First-principles data

r2SCAN+rVV10 run on Rb2GeTeSe2 (C2/m) finished: crystal density = 4.11 g cm⁻³, E_compound − E_competing phases = 4 meV per atom, cohesion energy = 3.21 eV/atom
DFT (r2SCAN) run on Na3Tl (I4/mmm) finished: crystal density = 3.87 g cm⁻³, E_compound − E_competing phases = 9 meV per atom, cohesion energy = 1.43 eV/atom, density of states at the Fermi level = 0.54 per eV per atom
DFT (PBE) run on Na3VPt4 (I-43m) finished: crystal density = 10.64 g cm⁻³, E_compound − E_competing phases = 390 meV per atom, cohesion energy = 3.80 eV/atom, density of states at the Fermi level = 0.28 per eV per atom
r2SCAN+rVV10 run on CaBi2O2F (P-3m1) finished: crystal density = 7.21 g cm⁻³, E_compound − E_competing phases = 91 meV per atom, cohesion energy = 4.42 eV/atom
r2SCAN+rVV10 run on Li2FeGaTe4 (P-4m2) finished: crystal density = 4.99 g cm⁻³, E_compound − E_competing phases = 112 meV per atom, cohesion energy = 3.15 eV/atom
r2SCAN+rVV10 run on Mg2ScTaO6 (R3) finished: crystal density = 5.65 g cm⁻³, E_compound − E_competing phases = 14 meV per atom, cohesion energy = 6.65 eV/atom
DFT (r2SCAN) run on CuGaO2 (Pna21) finished: crystal density = 5.76 g cm⁻³, E_compound − E_competing phases = 174 meV per atom, cohesion energy = 4.44 eV/atom; vs lab value: CuGaO2 (R-3m): density = 6.034 g/cm³ (X-ray)
r2SCAN+rVV10 run on Ti6C3O4 (C2/m) finished: crystal density = 4.84 g cm⁻³, E_compound − E_competing phases = -20 meV per atom, cohesion energy = 7.14 eV/atom, density of states at the Fermi level = 0.33 per eV per atom
optB86b-vdW run on ordered ScTe0.5Se0.5 (P-6m2) finished: crystal density = 5.43 g cm⁻³, E_compound − E_competing phases = 74 meV per atom, density of states at the Fermi level = 0.69 per eV per atom
rev-vdW-DF2 run on SiAsCl (Pmn21) finished: crystal density = 3.16 g cm⁻³, E_compound − E_competing phases = 60 meV per atom
DFT (r2SCAN) run on SrPd2Al3 (P6/mmm) finished: crystal density = 5.61 g cm⁻³, E_compound − E_competing phases = 43 meV per atom, cohesion energy = 4.17 eV/atom, density of states at the Fermi level = 0.51 per eV per atom
DFT (r2SCAN) run on BaAu2O2 (I41/amd) finished: crystal density = 9.76 g cm⁻³, E_compound − E_competing phases = 73 meV per atom, cohesion energy = 4.16 eV/atom
r2SCAN+rVV10 run on LaGeI (P-3m1) finished: crystal density = 5.78 g cm⁻³, E_compound − E_competing phases = 9 meV per atom, cohesion energy = 4.54 eV/atom, density of states at the Fermi level = 0.36 per eV per atom
r2SCAN+rVV10 run on Ca2IrI (R-3m) finished: crystal density = 5.90 g cm⁻³, cohesion energy = 4.11 eV/atom
DFT (r2SCAN) run on ordered K0.75Na0.25Cl (Pm-3m) finished: crystal density = 2.00 g cm⁻³, E_compound − E_competing phases = 34 meV per atom, cohesion energy = 3.27 eV/atom
DFT (r2SCAN) run on ZnAu2O4 (C2/c) finished: crystal density = 10.37 g cm⁻³, cohesion energy = 3.37 eV/atom
r2SCAN+rVV10 run on CsInSBr2 (Cmce) finished: crystal density = 4.23 g cm⁻³, E_compound − E_competing phases = 61 meV per atom, cohesion energy = 3.22 eV/atom
DFT (r2SCAN) run on Zr5Bi3P (P63/mcm) finished: crystal density = 9.24 g cm⁻³, E_compound − E_competing phases = 27 meV per atom, cohesion energy = 5.02 eV/atom, density of states at the Fermi level = 0.75 per eV per atom
DFT (r2SCAN) run on KLaF4 (I41/amd) finished: crystal density = 4.13 g cm⁻³, E_compound − E_competing phases = 22 meV per atom, cohesion energy = 5.39 eV/atom
DFT (r2SCAN) run on Li3PdH4 (Pm-3m) finished: crystal density = 3.58 g cm⁻³, E_compound − E_competing phases = 13 meV per atom, cohesion energy = 2.69 eV/atom, density of states at the Fermi level = 0.08 per eV per atom
r2SCAN+rVV10 run on ordered K0.52Na0.48Cl (C2/m) finished: crystal density = 2.10 g cm⁻³, cohesion energy = 3.35 eV/atom
DFT (r2SCAN) run on Mg4Al4Si3 (Immm) finished: crystal density = 2.41 g cm⁻³, E_compound − E_competing phases = 235 meV per atom, cohesion energy = 3.08 eV/atom, density of states at the Fermi level = 0.36 per eV per atom
DFT (r2SCAN) run on OsSbTe (P21/c) finished: crystal density = 10.82 g cm⁻³, cohesion energy = 4.44 eV/atom; vs lab value: density = 10.96 g/cm³ (arsenopyrite type, 298 K, X-ray density)
DFT (PBEsol) run on Pb2YOF5 (Imm2) finished: crystal density = 7.02 g cm⁻³
DFT (r2SCAN) run on ilmenite CdSnO3 finished: crystal density = 7.13 g cm⁻³, E_compound − E_competing phases = 1 meV per atom, cohesion energy = 4.21 eV/atom; vs lab value: CdSnO3 (perovskite type, Pnma): density = 7.615 g/cm³ (X-ray cell volume)
DFT (PBEsol) run on SrPoF6 (R-3) finished: crystal density = 6.14 g cm⁻³
r2SCAN+rVV10 run on ordered AgIn0.5Al0.5Te2 (I-4) finished: crystal density = 5.66 g cm⁻³, E_compound − E_competing phases = 0 meV per atom, cohesion energy = 3.20 eV/atom
DFT (r2SCAN) run on TlYSe2 (R-3m) finished: crystal density = 6.43 g cm⁻³, E_compound − E_competing phases = -48 meV per atom, cohesion energy = 4.43 eV/atom; vs lab value: TlYSe2 (monoclinic): density = 6.34 g/cm³ (X-ray)
r2SCAN+rVV10 run on ScZrRe (I4mm) finished: crystal density = 8.78 g cm⁻³, cohesion energy = 6.17 eV/atom, density of states at the Fermi level = 0.406 per eV per atom
DFT (r2SCAN) run on Sc4CS3 (Cmmm) finished: crystal density = 3.61 g cm⁻³, E_compound − E_competing phases = 9 meV per atom, density of states at the Fermi level = 0.31 per eV per atom
DFT (r2SCAN) run on kesterite Cu2MgSnS4 finished: crystal density = 4.04 g cm⁻³, cohesion energy = 3.79 eV/atom
DFT (r2SCAN) run on CsOsCl3 (P63/mmc) finished: crystal density = 5.17 g cm⁻³, E_compound − E_competing phases = 383 meV per atom, cohesion energy = 3.50 eV/atom